* anatase TiO2 (I41/amd), Mg on Ti's site next to N on O's site, charge 0, spin 1/2, about Cs symmetry, nucleus: Ti with 5 O at 1.85 to 2.11 Å and 1 N at 1.95 Å, 1.95 Å from the atom with the most spin: DD-PBE0 on HSE06 geometries isotropic HFCC of titanium-47 3.71 MHz, axial component of the ⁴⁷Ti hyperfine tensor, (A∥ − a$_{iso}$)/2 0.26 MHz, ⁴⁷Ti quadrupolar coupling constant 26.9 MHz, net unpaired spin inside the atomic Voronoi polyhedron -0.020 electrons
* antiferrodistortive STO, point defect $\mathrm{Ir_{Ti}}$, charge +1, spin 1, about C1 symmetry, nucleus: Ti with 6 O at 1.86 to 2.11 Å, 3.99 Å from the atom with the most spin, mean of 2 alike: DD-PBE0 on HSE06 geometries (remark: hardly checked against measurements for such a metal; some of the distortion may be the host's own) isotropic HFCC of titanium-47 0.54 MHz, axial component of the ⁴⁷Ti hyperfine tensor, (A∥ − a$_{iso}$)/2 -0.03 MHz